First-principles data

r2SCAN+rVV10 predicts that Al6Ga2Ru7Li2Na2 (P4/nmm, no. 129) has a magnetic moment per atom of 0.00 Bohr magnetons per atom.
r2SCAN predicts that Ag2As2O7 (Fd-3m, no. 227) (remark: the magnetic order is undecided) has a magnetic moment per atom of 0.00 Bohr magnetons per atom.